With LAK + Boltzmann transport with a constant mean free path, we obtain for MgZn2-type BaMg2 (r2SCAN structure) (remark: not checked against measurements) a transverse orbital magnetoresistance Δρ/ρ (averaged over three axes, with field times mean free path at 100 T nm) of 2.8 %, a transverse orbital magnetoresistance Δρ/ρ (averaged over three axes, with field times mean free path at 1000 T nm) of 74 %, a longitudinal orbital magnetoresistance Δρ/ρ (averaged over three axes, with field times mean free path at 100 T nm) of 1.1 % and a longitudinal orbital magnetoresistance Δρ/ρ (averaged over three axes, with field times mean free path at 1000 T nm) of 16 %. Calculations on gaseous B2Cl4 (name: diboron tetrachloride) with CCSD(T)//ωB97X-D3(BJ) yield a vertical ionization energy of 10.82 eV, an adiabatic ionization energy of 10.02 eV and an adiabatic electron affinity of 1.80 eV. With rev-vdW-DF2, we obtain for O adlayer on the Si-terminated t-WSi2(112) surface (1.24 nm² cell) (remark: the surface itself rearranges; lies above a mixture of thinner and denser layers in rev-vdW-DF2) a work function (7.2 per nm²) of 5.04 eV, a mean Bader charge per adsorbate (7.2 per nm²) of -1.60 e, a work function (9.6 per nm²) of 5.57 eV and a mean Bader charge per adsorbate (9.6 per nm²) of -1.58 e. Calculations on polar o-Hf0.25Zr0.75O2 with 3.12% of the cations replaced by Ca and 1.56% of the O sites left vacant as compensation (stress-free, one quasi-random Zr24Hf7CaO63 cell) with HSE (remark: not checked against measurements) yield a calculated band gap (counting any defect levels) of 5.11 eV.